First-principles data

| compound | space group | functional | remark | energy relative to the composition-weighted average of CaBi₂O₄ and CaBi₂S₄ in their C2/m forms [meV per atom] |
|---|---|---|---|---|
| CaBi2S2O2 | Cm | DFT-PBEsol | doubtful: the cell and its end members may not have kept one structure | 111.9 |
| CaBi₂SO₃ | No. 8 | DFT-PBEsol | doubtful: the cell and its end members may not have kept one structure | 53.31 |